GLLB-SC predicts that half-Heusler TaFeSb (+0.5% isotropic strain within the (001) plane) (remark: doubtful) has a conduction-band effective mass of 0.37 m_0. DFT (LDA) gives Sn4S2SeTe [Pm, no. 6] a conduction-band effective mass of 0.28 m_0. DFT (r2SCAN) predicts that Cs2LiInCl6 [P4/mmm, no. 123] has a conduction-band effective mass of 0.64 m_0. DFT-PBE gives Ge2N2O [Cc, no. 9] a conduction-band effective mass of 0.15 m_0. optB88-vdW gives K3NaS2O8 [P-3m1] (+2.4% biaxial strain in the (10-10) plane, other dimensions held) a conduction-band effective mass of 0.50 m_0. DFT-PBE predicts that NaCl-type LiBr (1 GPa) has a conduction-band effective mass of 0.34 m_0. DFT-PBEsol gives TiSiO4 [P2] (remark: doubtful) a conduction-band effective mass of 5.16 m_0. DFT-PBE gives Y2ScBN4 [Pmm2, no. 25] (remark: doubtful: the gap is so narrow that the bands may be inverted) a conduction-band effective mass of 0.52 m_0. WC predicts that a 2D slab of Hf3S4Se2 (strained +0.75% along both in-plane axes) (remark: doubtful) has a conduction-band effective mass of 0.42 m_0. DFT-PBEsol predicts that Sc3In2AlN6 [P3m1] (+1.5% biaxial strain in the (0001) plane, other dimensions held) has a conduction-band effective mass of 0.38 m_0. optB88-vdW predicts that MgB2I8 [P-3m1, no. 164] has a conduction-band effective mass of 0.41 m_0. DFT-PBEsol predicts that Tl3AsSe2S [Cm, no. 8] (uniaxial [001] strain of +1.6%) has a conduction-band effective mass of 0.33 m_0. DFT-PBEsol predicts that ZnBi2GeO6 [R3, no. 146] (at the lattice parameters of ZnBi2SnO6) has a conduction-band effective mass of 0.90 m_0. DFT-PBE gives LuAl3O6 [R3, no. 146] (under biaxial strain of +2.25% in the (11-20) plane, other dimensions fixed) a conduction-band effective mass of 0.35 m_0. DFT-PBEsol gives GeHf5N8 [Pm, no. 6] (remark: doubtful) a conduction-band effective mass of 0.45 m_0. DFT-PBE predicts that a 2D slab of Cd2AsI (remark: doubtful: the gap is so narrow that the bands may be inverted) has a conduction-band effective mass of 0.04 m_0. DFT-PBEsol predicts that Tl3BiCl6 [Fm-3m, no. 225] has a conduction-band effective mass of 0.66 m_0. DFT-PBE gives Cs4BaBr6 [R-3c, no. 167] (uniaxial [11-20] strain of +3.6%) a conduction-band effective mass of 0.39 m_0. vdW-DF-cx predicts that Mg2CdZn3O6 [Cm, no. 8] (uniaxial [001] strain of -2.25%, laterally clamped) has a conduction-band effective mass of 0.21 m_0. DFT (LDA) gives cubic SrHfO3 [Pm-3m, no. 221] (3 GPa) a conduction-band effective mass of 0.46 m_0. DFT (LDA) gives In3Al3PAs5 [P3m1] (-1.5% biaxial strain in the (0001) plane) a conduction-band effective mass of 0.06 m_0. DFT (r2SCAN) gives Sr2HfTiO6 [Amm2, no. 38] (remark: doubtful) a conduction-band effective mass of 2.87 m_0. DFT (r2SCAN) gives Pb3SnTi2O9 [P4mm, no. 99] (remark: doubtful: it relaxed to a cell whose proportions differ from the given one's by over 8%) a conduction-band effective mass of 0.59 m_0. GLLB-SC predicts that SnSiC2 [P3m1] has a conduction-band effective mass of 0.34 m_0. DFT (LDA) gives zinc-blende CdTe [F-43m, no. 216] a conduction-band effective mass of 0.05 m_0. As measured, it has an electron mass of 0.11 m_e (zincblende, 300 K). DFT-PBEsol predicts that SnGeO4 [P2/c, no. 13] (+2% isotropic strain within the (001) plane) has a conduction-band effective mass of 0.15 m_0. DFT (r2SCAN) predicts that Sc4InN5 [Immm] has a conduction-band effective mass of 0.34 m_0. DFT-PBE predicts that CrO3 [Ama2, no. 40] (under biaxial strain of -3.6% in the (001) plane, other dimensions fixed) (remark: doubtful: the k-points may have missed a band edge, or a crossing of bands) has a conduction-band effective mass of 4.72 m_0. DFT-PBE gives LaYO3 [P3m1, no. 156] (+1.2% isotropic strain within the (0001) plane) a conduction-band effective mass of 1.02 m_0. DFT-PBEsol gives a sheet of HfSn3Se6S2 (+1.5% biaxial strain in its plane) (remark: doubtful: the gap is so narrow that the bands may be inverted) a conduction-band effective mass of 0.33 m_0. DFT-PBEsol predicts that Y2InAl2N5 [R3m, no. 160] has a conduction-band effective mass of 0.37 m_0. PBE+D3 gives Ga5AlN6 [Cm, no. 8] a conduction-band effective mass of 0.18 m_0.